Crystal; Space group; System; Functional; Remark; Result
clean Si(001)-(2×1) surface; -; "band of the rock of GeH2 bonded to two Ge (mixed with the rock of GeH2 bonded to Ge; one mode per cell) at the reacting site after the step Ge2H6(g) → Ge2H5* + H* (at neighbouring atoms of two dimers in one row (bare Si and bare Ge)), cell area 2.4 nm²"; rev-vdW-DF2; "not checked against measurements; the product may have lower forms; less sure, as it couples to atoms that were held"; infrared intensity (per cell, field normal to the surface) 0.0 km/mol
adsorbed CF2 on fluorinated bixbyite-phase In2O3(111) with an F density of 10.1 nm⁻²; -; molecular adsorption, coverage 0.56 nm⁻²; r²SCAN+rVV10; "electrons probably enter the slab's conduction band, so it's sensitive to the cell and method; a lower structure may have been missed; one of several forms of this termination"; "net Bader charge on the adsorbate 1.18 e; vacuum level shift on adsorption -0.93 eV"
HfO2; Pca21; O self-interstitial neighboring the O self-interstitial, charge +2, at a 3-fold site of O, C1 symmetry, local vibrational mode: the 2nd highest of 3, mainly a stretch of O-O; DFT-r2SCAN; its lab check passed, but had no case like this; "harmonic wavenumber 905 cm-1; harmonic wavenumber (¹⁸O in place of ¹⁶O at a nearby O and the O with the shortest nearest-neighbour distance of the defect's 3) 880 cm-1; harmonic wavenumber (¹⁸O in place of ¹⁶O at an O 1.47 Å from the defect's O) 881 cm-1"
interstitial O atom in the vicinity of the a-HfO2/a-Al2O3 interface; -; interface 1, depth 3.1 Å into a-HfO2, CN(Hf) = 2 and CN(O) = 1 for charge +2, CN(Hf) = 3 for charge -2; TASK; "one site in one model; the glass itself may hold the carrier; includes a wider rearrangement of the stack; the defect moves or rebonds away from this site; not converged with the cell's size; the same calculation in HSE06 missed its lab check"; transition level above valence band of amorphous HfO2 (0/-2) 0.49 eV